DFT results

Ga-site-doped GaN (P63mc, [Zr]/([Zr]+[Ga]) = 6.25%, N_Zr = 2.7×10²¹ cm⁻³), periodic array of neutral dopants, at the undoped r2SCAN lattice, no spin-orbit coupling | TASK on r2SCAN geometries (remark: not checked against measurements; dopant states pin the Fermi level, so the carrier count is an estimate) | mean energy of the 2nd-lowest spin-majority Zr d-like level in the CB above the VB edge 5.00 eV | lowest energy of the second-lowest majority-spin Zr d-like level lying in the conduction band, measured from the valence-band maximum 4.94 eV | top of the second-lowest majority-spin Zr d level in the conduction band above the valence band edge 5.11 eV | zirconium (Zr) d level filling, second-lowest majority-spin level in the conduction band 0.0 % | on-site Zr contribution to the second-lowest majority-channel Zr d state in the conduction band 71 %